Computed values

PBEsol on HSE06 geometries run on diamond cubic elemental silicon, substitutional B impurity complexed with a substitutional Ga impurity, charge -1, spin 1/2, about C3v symmetry, nucleus: Si with 1 B at 2.05 Å and 3 Si at 2.39 to 2.40 Å, 2.05 Å from the atom with the most spin, mean of 3 alike (remark: probably depends on the cell's size) finished: Voronoi atomic spin population ρ = 0.015 electrons